| Crystal | Symmetry | Functional | Remark | Result |
|---|---|---|---|---|
| Pd9Au2Bi | P4/mmm | DFT (r2SCAN) | - | elastic modulus c11 195 GPa; elastic modulus c12 145 GPa; elastic modulus c13 152 GPa; elastic modulus c33 191 GPa; elastic modulus c44 68.2 GPa; elastic modulus c66 48.5 GPa |
| C22H30N2O12 | P-1 | r2SCAN+rVV10 | - | elastic modulus c44 12.7 GPa; elastic modulus c55 15.2 GPa; elastic modulus c66 8.4 GPa; elastic modulus c14 -2.5 GPa; elastic modulus c15 -4.3 GPa; elastic modulus c16 2.9 GPa |
| Mo5Cr | Cmmm | DFT (r2SCAN) | - | elastic modulus c44 101 GPa; elastic modulus c55 102 GPa; elastic modulus c66 161 GPa |
| NiRh2Te4 | Fd-3m | DFT (r2SCAN) | - | elastic modulus c11 159 GPa; elastic modulus c12 64.7 GPa; elastic modulus c44 31.1 GPa |
| V5Cr4Ru | P4/mmm | DFT (r2SCAN) | - | elastic modulus c11 314 GPa; elastic modulus c12 67.4 GPa; elastic modulus c13 73.0 GPa; elastic modulus c33 322 GPa; elastic modulus c44 52.9 GPa; elastic modulus c66 66.1 GPa |
| La4Ag3Zn2 | P-3m1 | DFT (r2SCAN) | - | elastic modulus c11 90.1 GPa; elastic modulus c12 39.8 GPa; elastic modulus c13 40.3 GPa; elastic modulus c33 73.6 GPa; elastic modulus c44 11.5 GPa; elastic modulus c14 -4.0 GPa |
| AgHg2AlSe4 | I-42m | r2SCAN+rVV10 | - | elastic modulus c11 69.6 GPa; elastic modulus c12 51.0 GPa; elastic modulus c13 51.0 GPa; elastic modulus c33 63.9 GPa; elastic modulus c44 19.6 GPa; elastic modulus c66 21.6 GPa |
| Heusler YCu2In | Fm-3m | DFT (r2SCAN) | - | elastic modulus c11 140 GPa; elastic modulus c12 71.4 GPa; elastic modulus c44 48.1 GPa |
| ScInSe2 | R3m | r2SCAN+rVV10 | - | elastic modulus c11 81.2 GPa; elastic modulus c12 27.2 GPa; elastic modulus c13 26.8 GPa; elastic modulus c33 99.5 GPa; elastic modulus c44 22.1 GPa; elastic modulus c14 -1.8 GPa |
| La15MgIn4 | P4/mmm | DFT (r2SCAN) | - | elastic modulus c11 58.6 GPa; elastic modulus c12 23.6 GPa; elastic modulus c13 24.6 GPa; elastic modulus c33 55.8 GPa; elastic modulus c44 24.0 GPa; elastic modulus c66 24.3 GPa |
| CsGdZnSe3 | Cmcm | r2SCAN+rVV10 | - | elastic modulus c44 8.9 GPa; elastic modulus c55 24.0 GPa; elastic modulus c66 17.6 GPa |
| LiFeGe2O6 | C2/c | r2SCAN+U | - | elastic modulus c44 71.1 GPa; elastic modulus c55 38.1 GPa; elastic modulus c66 56.9 GPa; elastic modulus c15 41.4 GPa; elastic modulus c25 29.1 GPa; elastic modulus c35 15.8 GPa |
| Er2Ni2Pb | Cmmm | DFT (r2SCAN) | - | elastic modulus c11 105 GPa; elastic modulus c12 71.2 GPa; elastic modulus c13 83.4 GPa; elastic modulus c22 143 GPa; elastic modulus c23 51.4 GPa; elastic modulus c33 112 GPa |
| AgAsO3 | C2/m | DFT (r2SCAN) | elastically unstable | elastic modulus c44 -13.6 GPa; elastic modulus c55 27.8 GPa; elastic modulus c66 63.1 GPa; elastic modulus c15 4.1 GPa; elastic modulus c25 -10.4 GPa; elastic modulus c35 -7.6 GPa |
| Hf2FeSi2 | C2/m | DFT (r2SCAN) | - | elastic modulus c11 289 GPa; elastic modulus c12 126 GPa; elastic modulus c13 45.7 GPa; elastic modulus c22 262 GPa; elastic modulus c23 97.1 GPa; elastic modulus c33 302 GPa |
| CrAsTe | Pca2_1 | DFT (r2SCAN) | - | elastic modulus c44 47.9 GPa; elastic modulus c55 48.7 GPa; elastic modulus c66 47.5 GPa |
| YTi2Pt9 | P4/mmm | DFT (r2SCAN) | - | elastic modulus c11 327 GPa; elastic modulus c12 182 GPa; elastic modulus c13 178 GPa; elastic modulus c33 327 GPa; elastic modulus c44 121 GPa; elastic modulus c66 128 GPa |
| Sc2HfPt9 | P4/mmm | DFT (r2SCAN) | - | elastic modulus c11 330 GPa; elastic modulus c12 178 GPa; elastic modulus c13 178 GPa; elastic modulus c33 328 GPa; elastic modulus c44 125 GPa; elastic modulus c66 124 GPa |
| C4H14Br2N2 | P2_1/c | r2SCAN+rVV10 | - | elastic modulus c46 -2.4 GPa |
| Ta5W3 | P4/mmm | DFT (r2SCAN) | - | elastic modulus c11 358 GPa; elastic modulus c12 174 GPa; elastic modulus c13 185 GPa; elastic modulus c33 346 GPa; elastic modulus c44 55.2 GPa; elastic modulus c66 52.0 GPa |
| Ti6InAl5 | Immm | DFT (r2SCAN) | - | elastic modulus c44 114 GPa; elastic modulus c55 74.7 GPa; elastic modulus c66 114 GPa |
| VCuAl2 | P4/mmm | DFT (r2SCAN) | - | elastic modulus c11 214 GPa; elastic modulus c12 30.3 GPa; elastic modulus c13 121 GPa; elastic modulus c33 172 GPa; elastic modulus c44 119 GPa; elastic modulus c66 103 GPa |
| AgW(PO4)2 | C2/m | r2SCAN+U | - | elastic modulus c44 14.6 GPa; elastic modulus c55 46.2 GPa; elastic modulus c66 33.6 GPa; elastic modulus c15 39.0 GPa; elastic modulus c25 26.6 GPa; elastic modulus c35 32.6 GPa |
| Ba2CaBi2 | Cmc2_1 | r2SCAN+rVV10 | - | elastic modulus c11 53.0 GPa; elastic modulus c12 20.9 GPa; elastic modulus c13 21.0 GPa; elastic modulus c22 42.9 GPa; elastic modulus c23 19.0 GPa; elastic modulus c33 26.7 GPa |
| Ca3Ag2Zn9 | Immm | DFT (r2SCAN) | - | elastic modulus c11 121 GPa; elastic modulus c12 49.3 GPa; elastic modulus c13 36.6 GPa; elastic modulus c22 90.8 GPa; elastic modulus c23 45.1 GPa; elastic modulus c33 113 GPa |
| thiourea (CH4N2S) | Pnma | r2SCAN+rVV10 | - | elastic modulus c44 3.8 GPa; elastic modulus c55 10.2 GPa; elastic modulus c66 1.3 GPa |
| CsTiCl3 (cesium titanium trichloride) | C2/m | r2SCAN+U+rVV10 | - | elastic modulus c44 5.0 GPa; elastic modulus c55 4.9 GPa; elastic modulus c66 10.6 GPa; elastic modulus c15 -0.1 GPa; elastic modulus c25 0.1 GPa; elastic modulus c35 0.4 GPa |
| MgHgSn2As4 | I-4 | r2SCAN+rVV10 | - | elastic modulus c11 77.4 GPa; elastic modulus c12 46.5 GPa; elastic modulus c13 46.1 GPa; elastic modulus c33 75.5 GPa; elastic modulus c44 34.0 GPa; elastic modulus c66 33.4 GPa |
| La3CrN5 | I4/mcm | DFT (r2SCAN) | - | elastic modulus c11 213 GPa; elastic modulus c12 87.4 GPa; elastic modulus c13 106 GPa; elastic modulus c33 254 GPa; elastic modulus c44 89.8 GPa; elastic modulus c66 64.3 GPa |
| Ta5Mo4Fe | P4/mmm | DFT (r2SCAN) | - | elastic modulus c11 386 GPa; elastic modulus c12 151 GPa; elastic modulus c13 155 GPa; elastic modulus c33 393 GPa; elastic modulus c44 61.4 GPa; elastic modulus c66 68.5 GPa |
| Ru2Rh3 | C2/m | DFT (r2SCAN) | - | elastic modulus c44 232 GPa; elastic modulus c55 170 GPa; elastic modulus c66 231 GPa; elastic modulus c15 39.7 GPa; elastic modulus c25 0.2 GPa; elastic modulus c35 -43.4 GPa |
| Sc4NiPt5 | C2/m | DFT (r2SCAN) | - | elastic modulus c44 66.0 GPa; elastic modulus c55 26.0 GPa; elastic modulus c66 51.7 GPa; elastic modulus c15 -4.6 GPa; elastic modulus c25 -2.4 GPa; elastic modulus c35 2.7 GPa |